When Bi1 H1 Hf1 in P4/nmm, #129 is calculated with rev-vdW-DF2, the net moment is 0.00 μB/atom.